Task: estimate the rev-vdW-DF2 result for SiH$_2$F(a) → SiH$_2$(a) + F(a) on the Ru(0001) facet (remark: this method missed its lab check).
Answer: activation energy from the adsorbed reactant 1.44 eV

Task: estimate the r2SCAN+rVV10//rev-vdW-DF2 result for the reaction MoH2(EtCp)* → MoH(EtCp)* + H* on Mo(110) (remark: the same calculation in rev-vdW-DF2 missed its lab check).
Answer: activation energy from the adsorbed reactant 0.33 eV

Q: What does r2SCAN+rVV10//rev-vdW-DF2 give for Rh–CF$_3$C(O)CC(CF$_3$)O bond cleavage in adsorbed Rh(CF$_3$C(O)CC(CF$_3$)O) on Rh(111), with both fragments staying adsorbed (remark: the same calculation in rev-vdW-DF2 missed its lab check; the slab's lower magnetic state isn't used)?
A: The activation energy from the adsorbed reactant is 0.62 eV.